Calculated properties

Q: What does BSE on r²SCAN give for SO2 [Aea2]?
A: The linear dichroism in S K-edge XAS is 0.86 Mb and the BSE depth of the lowest-energy S K-edge XAS peak below the CBM is 6.3 eV.

Task: estimate the BSE on r²SCAN result for SiS2F12 [Pnnm].
Answer: linear dichroism in S K-edge XAS 1.44 Mb and BSE depth of the lowest-energy S K-edge XAS peak below the CBM 7.4 eV

Task: estimate the BSE on r²SCAN result for (SOF3)(BF4) [R3m].
Answer: linear dichroism in S K-edge XAS 1.77 Mb and BSE depth of the lowest-energy S K-edge XAS peak below the CBM 6.2 eV

Q: What does BSE on r²SCAN give for trifluorosulfonium tetrafluoroborate ((SF3)(BF4)) [P63mc]?
A: The linear dichroism in S K-edge XAS is 2.14 Mb and the BSE depth of the lowest-energy S K-edge XAS peak below the CBM is 7.9 eV.